DFT results

OsBaO3 [Pm-3m, no. 221], at 16 GPa by hybrid DFT (HSE06) -> electronic density of states near the Fermi level (within about 0.2 eV) 0.613 states/eV per atom
Zn2Co3Ta [P4/mmm, no. 123] by hybrid DFT (HSE06) (remark: doubtful: the cell isn't fully relaxed) -> electronic density of states near the Fermi level (within about 0.2 eV) 0.331 states/eV per atom, spin polarisation near the Fermi level 9.41 %, highest spin magnetic moment among all atomic sites 1.901 Bohr magnetons
ZnRhMg [Amm2, no. 38] by DFT-PBEsol -> electronic density of states near the Fermi level (within about 0.2 eV) 0.256 states/eV per atom, G_VRH 57.81 GPa, Hill-averaged Young's modulus 149.8 GPa, Hill-averaged Poisson ratio 0.296, longitudinal acoustic velocity (polycrystalline average) 5.196 km/s, polycrystalline transverse sound velocity 2.798 km/s
hR24-WB3 [R-3m] by SG4 -> electronic density of states near the Fermi level (within about 0.2 eV) 0.096 states/eV per atom, G_VRH 249.5 GPa, Hill-averaged Young's modulus 587.7 GPa, C11 657.0 GPa, C12 110.7 GPa, C13 182.5 GPa
Ti3Se [Cmcm] by DFT-PBEsol -> electronic density of states near the Fermi level (within about 0.2 eV) 0.792 states/eV per atom, G_VRH 64.37 GPa, Hill-averaged Young's modulus 167.3 GPa, Hill-averaged Poisson ratio 0.299, longitudinal acoustic velocity (polycrystalline average) 6.200 km/s, polycrystalline transverse sound velocity 3.318 km/s
Cu2PdCoN [P4/mmm, no. 123], -3% biaxial strain in the (001) plane by r2SCAN+SOC (remark: doubtful) -> electronic density of states near the Fermi level (within about 0.2 eV) 0.677 states/eV per atom
full-Heusler AlCo2Mn, +1.6% biaxial strain in the (001) plane, other dimensions held by DFT (LDA) -> electronic density of states near the Fermi level (within about 0.2 eV) 0.608 states/eV per atom, ⟨v_F⟩ 1.532 10⁵ m/s, spin polarisation near the Fermi level 76.69 %, highest spin magnetic moment among all atomic sites 2.543 Bohr magnetons
Mn6N [P-31m, no. 162] by WC -> electronic density of states near the Fermi level (within about 0.2 eV) 1.071 states/eV per atom
InAgAu2Co [P3m1, no. 156] by DFT-PBEsol -> electronic density of states near the Fermi level (within about 0.2 eV) 0.874 states/eV per atom, spin polarisation near the Fermi level -52.23 %, G_VRH 24.24 GPa, Hill-averaged Young's modulus 68.14 GPa, C11 158.3 GPa, C12 124.0 GPa
NbO [Pm-3m, no. 221] by OFR2 -> electronic density of states near the Fermi level (within about 0.2 eV) 0.359 states/eV per atom
AlCu3 [I4/mmm, no. 139] by revTPSS -> electronic density of states near the Fermi level (within about 0.2 eV) 0.314 states/eV per atom, ⟨v_F⟩ 9.632 10⁵ m/s
VS2 [R-3m, no. 166], on the lattice of TaS2 by DFT (LDA) -> electronic density of states near the Fermi level (within about 0.2 eV) 0.607 states/eV per atom, ⟨v_F⟩ 1.706 10⁵ m/s, spin polarisation near the Fermi level 32.16 %, highest spin magnetic moment among all atomic sites 0.877 Bohr magnetons
Al4Ir5Hf [P4/mmm, no. 123] by vdW-DF2 -> electronic density of states near the Fermi level (within about 0.2 eV) 0.242 states/eV per atom
Bi2GeS [I-42d, no. 122], on the lattice of Tl2GeS by HISS -> electronic density of states near the Fermi level (within about 0.2 eV) 0.404 states/eV per atom
TiHf2N2 [R-3m, no. 166] by DFT-PBEsol (remark: doubtful: the average over energy may be far from the value at the Fermi level itself, and can even change the other way) -> electronic density of states near the Fermi level (within about 0.2 eV) 0.530 states/eV per atom
Si4GeC3 [P-43m, no. 215], -0.8% biaxial strain in the (001) plane by r2SCAN+D3(BJ) -> electronic density of states near the Fermi level (within about 0.2 eV) 0.123 states/eV per atom, strain energy per atom 1.653 meV atom⁻¹, mean in-plane stress σ_∥ (positive = tensile) -2.628 GPa